First-principles data

- single Cl-for-O substitution in an amorphous oxide with cation composition In:Ga:Zn = 3:1:1, relative to half a molecule each of Cl2 and O2, electron chemical potential at the CBM, O site originally bonded to In at 2.06, 2.06 and 2.17 Å: HISS (remark: a learned potential made the glass; not checked against measurements; one site in one model; includes a lasting rearrangement of the glass) formation energy in charge state -1 1.90 eV
- a free-standing (101) film of 5 cation layers cut from tetragonal (P42/nmc) Hf0.5Zr0.5O2, indexed on a 3.6 × 3.6 × 5.2 Å cell, Hf and Zr in alternate planes, with 1 NH3 taken up on each face per 45 Å² cell: r2SCAN on r2SCAN+rVV10 geometries (remark: not checked against measurements) parent bulk phase energy with the monoclinic (P21/c) bulk set to zero 114.1 meV per cation
- clean Si(100)-p(2×2) surface with asymmetric dimers, Si atom (in SiH3; bonded to 3 H, and to Si of the surface) of reacted SiH4 (split into SiH3 (on Si) and H (on Si)), at a coverage of 0.85/nm²: r2SCAN on r2SCAN+rVV10 geometries (remark: other products may be lower) Q_Bader of Si (ground state) 2.00 e, QTAIM charge of Si in the presence of the core hole, including the hole's charge 0.84 e, increase in the adsorbate's Bader electron population with the core hole (an overestimate of the charge transfer) 0.93
- Ti interstitial in a-W36Si14N50, relaxed from the largest voids, site-averaged: PBEsol on r2SCAN geometries (remark: the same calculation in r2SCAN missed its lab check; a learned potential made the glass; some hops don't start from their lowest state; the glass settled further at some sites; other atoms move most in some hops; single hops understate the barrier to diffusion) single-hop diffusion barrier, easiest hop 1.42 eV, solution energy at the easiest hop's saddle against bulk Ti -0.99 eV
- monoclinic HfO2 [P21/c], interstitial N, net spin 0 μB at charge +1 and 1 μB at charge 0, in a metastable form at charge +1: DFT (r2SCAN) (remark: this method missed its lab check) (+/0) charge transition level above the VBM 1.53 eV, (+/0) charge transition level below the CBM 3.06 eV
- the aqueous cleavage of the Si-Ge bond of Si(GeH3)3-GeH3 (a cluster model of SiGe) by F⁻, 3 further explicit waters, etchant at 1 mol/L, associative path: r2SCAN-D4/SMD//B3LYP-D4 (remark: this method missed its lab check; the change with temperature is unreliable; ωB97M-V's barriers for Ge and SiGe are far above those from measured etch rates) per-bond log10 TST rate (rate in s⁻¹) for 1 M etchant at T = 80 °C -3.8
- elementary step RuOF* → RuO* + F* on Zn-covered Ru(0001) with 13.8 preadsorbed Zn atoms per nm², periodic surface cell of 1.02 square nanometres: r2SCAN+rVV10//rev-vdW-DF2 (remark: the same calculation in rev-vdW-DF2 missed its lab check on clean surfaces' barriers; the surface itself rearranges) reverse activation energy relative to the separately adsorbed products 0.65 eV
- 180° (010) wall between ferroelectric domains of Pca21 orthorhombic Hf0.5Zr0.5O2, with the tetragonal pattern kept and the polar layers in register, cations ordered in planes that alternate along c, at -3% biaxial strain across the polar axis: DFT (r2SCAN) (remark: not checked against measurements) domain-wall energy 439.2 mJ/m², barrier to translate the whole wall by one step with each O remaining in its original cation tetrahedron 33.1 mJ/m², cross-wall polarization change (O staying in its cation tetrahedron) 124.7 μC cm⁻²
- LaRhIn5 [P4/mmm], r2SCAN structure: DFT (PBEsol) specific Sharvin conductance, (001) plane 0.369 ×10¹⁵ S/m², specific Sharvin conductance, (100) plane 0.443 ×10¹⁵ S/m², specific Sharvin conductance, (110) plane 0.474 ×10¹⁵ S/m², specific Sharvin conductance, (101) plane 0.432 ×10¹⁵ S/m², specific Sharvin conductance, (111) plane 0.455 ×10¹⁵ S/m²
- MoOBr2 adsorbed on the Mo(321) surface: rev-vdW-DF2 (remark: a pose with a barely broken bond is lower; some starts fell apart, so it may be short-lived) ΔZPVE on adsorption 0.02 eV, total net Bader charge summed over the adsorbate atoms -1.57 e, work function change upon adsorption at one adsorbate per 1.11 nm² 0.11 eV, upper end of the adsorbate's harmonic vibrational spectrum 464 1/cm
- one Al atom on free-standing monolayer 1H-TaS2 with O in place of one S of the upper face: r2SCAN+rVV10 on rev-vdW-DF2 geometries (remark: not checked against measurements; noisy, as this method makes the sheet falsely magnetic) penetration barrier from above, relative to the landing site 2.86 eV, Ea for penetration of the sheet from below, from the landing site 2.80 eV
- gas-phase dissociation MoO2Cl(NEtMe) → MoO2(NEtMe) + Cl: ωB97M-V//ωB97X-D3(BJ) (remark: not checked against measurements) bond dissociation energy at 0 K 4.24 eV
- a-InGaZnO (In:Ga:Zn = 4:1:1), O atom (bonded to 3 In and 1 Zn at 2.01 to 2.44 Å), defect-free quenched configuration #4: HSE06 on r2SCAN geometries (remark: such values missed their lab check; a learned potential made the glass) oxygen-17 quadrupolar coupling C_Q 4.06 MHz
- m-ZrO2, aluminum atom occupying a zirconium lattice site, charge +1, spin 1, about C1 symmetry, nucleus: O with 1 Al at 2.10 Å and 2 Zr at 2.28 to 2.41 Å, with the most spin: hybrid DFT (HSE06) (remark: a lower, rearranged state exists) smallest-magnitude principal value of the ¹⁷O hyperfine tensor 32.8 MHz, oxygen-17 hyperfine interaction tensor eigenvalue with the middle absolute value 41.0 MHz, largest-magnitude principal value of the ¹⁷O hyperfine tensor -154 MHz, core-polarization contribution to the ¹⁷O isotropic hyperfine coupling constant 57.9 MHz
- the gas-phase dissociation Ru(MeCp)H → RuH + MeCp: r2SCAN-D4//ωB97X-D3(BJ) (remark: not checked against measurements) bond dissociation energy at 0 K 3.65 eV
- gaseous ReO(OH), name: hydroxooxorhenium: ωB97M-V//ωB97X-D3(BJ) (remark: not checked against measurements) ionisation energy (vertical) 8.63 eV, adiabatic ionization energy 8.56 eV, vertical first electron affinity 1.45 eV, AEA 1.68 eV, first VDE of the corresponding monoanion 1.89 eV
- the aqueous cleavage of the Si-O bond of Si(OH)2F-OSiH3 (a cluster model of SiO2) by OH⁻, 2 further explicit waters, etchant at 1 mol/L, associative path: B3LYP-D4/C-PCM (remark: this method missed its lab check) ΔG at 25 °C from the lower to the upper of the two points defining the ωB97M-V barrier 67.0 kJ/mol
- the reaction Ni(Me-amd)* + H* → Ni* + HMe-amd* on Si-terminated NiSi2(111), HMe-amd: N,N'-dimethylacetamidine, Me-amd: N,N'-dimethylacetamidinate: rev-vdW-DF2 (remark: this method puts whole depositions too far uphill) surface reaction energy ΔE, each adsorbate in its own cell 0.75 eV
- an O vacancy with added 2 F near the interface of amorphous Al2O3 on amorphous InGaZn4O7, 1.0 Å into the amorphous InGaZn4O7 from interface 1: HISS (remark: one site in one model; shallow levels aren't counted) charge state stable throughout the band gap of amorphous InGaZn4O7 0.00 e
- the reaction MoO2(NH)* → MoO(OH)N* on Mo/N-terminated β-Mo2N(001): harmonic transition-state theory on rev-vdW-DF2 (remark: this method missed its lab check on barriers) log10 of the forward rate constant in s⁻¹ at 200 °C -4.7, log10 of the forward rate constant in s⁻¹ at 300 °C -1.6, log10 of the forward rate constant in s⁻¹ at 400 °C 0.5, decadic logarithm of the backward rate coefficient in s⁻¹ at 300 °C 1.1
- P–S pair (neutral atoms, isolated), unrestricted formalism, lowest electronic state obtained: scalar-relativistic r2SCAN net number of unpaired spins at a separation of 1.5 Å 1, net number of unpaired spins at a separation of 1.6 Å 1, net number of unpaired spins at a separation of 1.8 Å 1
- gaseous ZrF(NMe2)⁻, anion of: (dimethylamido)fluorozirconium: ωB97M-V//ωB97X-D3(BJ) multiplicity of the electronic ground state 2
- dissociation of adsorbed CH3C(CH2)CH3 into adsorbed CH3C(CH)CH3 and H on Ir(111): r2SCAN+rVV10//rev-vdW-DF2 (remark: not checked against measurements) surface reaction energy ΔE, each adsorbate in its own cell -0.30 eV
- a-Si3N4 surface bearing 4.3 NH2 groups and 4.3 NH groups per nm², reaction [C2H3O2]* + Hf(MeCp)2Me(OMe) → Me* + [C2H3O2]Hf(MeCp)2(OMe) (Hf(MeCp)2Me(OMe) = methoxo(methyl)bis(methylcyclopentadienyl)hafnium) at a full inhibitor layer of acetic acid (bound by AcOH + NH2* → C2H3O2* + NH3; 4.3 per nm²), less one molecule per cell,, 1.16 nm² periodic slab model: r2SCAN+rVV10 (remark: not checked against measurements; its edge-sharing tetrahedra may be unusually reactive; one patch of a glass that a learned potential made; the slab has a lower form) reaction energy before product desorption, relative to the separated reactants -1.49 eV, ΔE_rxn (separated reactants → separated products) -0.67 eV